DFT results

| Crystal | System | Theory | Remark | Critical defect density nc for a 10% loss of lattice thermal conductivity (LTC) at 300 K [cm⁻³] | Critical defect density nc for a 50% loss of lattice thermal conductivity (LTC) at 300 K [cm⁻³] |
|---|---|---|---|---|---|
| zincite (ZnO) | substitutional nitrogen impurity at the oxygen site, neutral defect, S = 1/2, directionally averaged | HSE06 (partly with r2SCAN force constants) + T-matrix and Boltzmann transport | the same calculation in r2SCAN missed its lab check; leaves out scattering by the defect's spin or reorientation; the change in the bonds probably reaches beyond the atoms calculated | 1.9e+19 | 2.7e+20 |
| 4H-SiC | substitutional cadmium impurity at the carbon site, 4H polytype, neutral defect on the hexagonal C site with 2 unpaired electrons, orientational average | r2SCAN + T-matrix and Boltzmann transport | this method missed its lab check; leaves out scattering by the defect's spin or reorientation | 1.7e+18 | 2.6e+19 |